Computed values

Calculations on a surface Al atom (bonded to 3 O and H; 0.4 Å above the adsorbate-free surface's top heavy atom) beside intact adsorbed SiH2I2 on clean α-Al₂O₃(0001) slab (areal coverage of 0.73 per square nanometer) with HSE06 ΔSCF on r2SCAN+rVV10 geometries (remark: its lab check passed, but had no case like this; its calibration, in a metal, may not carry over; at best metastable, as a reacted form is lower) yield an E_B(Al 2p3/2) (adsorbate-free surface E_vac = 0, calibrated to one experimental line) of 79.13 eV.